Computed values

PET-OMAD-S (machine-learned potential) predicts that VAgAl2 in P4/mmm has a stiffness matrix element C44 of 45.58 GPa, a polycrystalline Poisson's ratio ν (Hill average) of 0.354, a speed of sound (longitudinal, polycrystalline) of 5.549 km/s, a polycrystalline transverse sound velocity of 2.636 km/s and a Debye temperature from elastic wave velocities of 358.4 K.
GGA-PBEsol gives In3N2P in P3m1 (under uniaxial strain of +2% in the [11-20] direction) an average volume per atom of 18.5 Å3/atom.
r²SCAN gives BaNi2P2 in I4/mmm (pressurized to 1.5 GPa) an average volume per atom of 18.0 Å3/atom.
HSE gives LaNi2PC in Cmcm (in the LaNi2PN lattice) a calculated bandgap of 0.00 eV.
GGA-PBEsol predicts that InSbO2 in P6_3/mmc has an average volume per atom of 15.9 Å3/atom.
r²SCAN gives fluorite-type PtSn2 in Fm-3m (+2% biaxial strain in the (111) plane, other dimensions held) a density of electronic states g(E) within roughly 0.2 eV on either side of the Fermi level of 0.335 states/eV per atom, an average electron speed at the Fermi level of 9.223 10⁵ m/s, a strain energy per atom of 12.29 meV atom⁻¹ and a direction-averaged in-plane stress σ_ip (positive for tension) of 4.222 GPa.
GGA-PBEsol predicts that BaCaZnBi2 in Cmc2_1 ((001)-plane biaxial strain: +1.5%, cell clamped out of plane) has a strain energy per atom of 4.226 meV atom⁻¹ and a direction-averaged in-plane stress σ_ip (positive for tension) of 1.378 GPa.
GGA-PBEsol predicts that ScPtPd2 in P4/mmm (pressurized to 15 GPa) has an average volume per atom of 14.3 Å3/atom.
MACE-MPA-0 (machine-learned potential) predicts that Ca2InSbO6 in C2/m ((100) biaxial strain, ε = -0.8%) has a strain energy per atom of 1.433 meV atom⁻¹ and a direction-averaged in-plane stress σ_ip (positive for tension) of -2.203 GPa.
rVV10 gives CuAuS4Cl2 in C2 an electron effective mass m* of 0.39 mₑ.
r²SCAN gives TiV2MoSe6 in R3 (remark: doubtful) a lowest zone-centre optic mode frequency (negative when imaginary) of 66.45 cm⁻¹.
TM predicts that 1T-VTe2 in P-3m1 has a calculated bandgap of 0.00 eV.